vdW-DF3-opt1 gives InGa2 in I4/mmm (remark: doubtful) a density of states within about 0.2 eV of the Fermi energy of 0.373 states/eV per atom and an average Fermi velocity of 12.18 10⁵ m/s.
HISS gives C5H4N2O2 in P2_1/m a calculated energy band gap of 5.06 eV.